Simulation summary

crystal, space group, method, remark, average distance from the Cd site to its first coordination shell [Å]
Cd₂SnGeO₆, R3, DFT (PBE), doubtful: the result may have an error that comes from the set-up or the analysis, 2.315
SnCd₄S₄Se, R3m, rev-vdW-DF2, doubtful: the result may have an error that comes from the set-up or the analysis, 2.744